Task: estimate the HISS + one-dimensional multiphonon theory with HSE06 coupling result for the (As_Si + P_C) complex in 4H-silicon carbide (hexagonal (h) C site and quasicubic (k) Si site, spin moment 0 μB (q = +2) and 1 μB (q = +1), metastable at q = +2) (remark: the same atoms are lower as another defect; one charge is never the lowest (negative U); the pair isn't bound at some charges; from an extrapolated curve; near or past the s-wave limit, so it only shows fast capture; such values missed their lab check badly, and real capture can be far faster).
Answer: direct multiphonon electron capture cross-section at 300 K, charge state +2 4.7e-13 cm²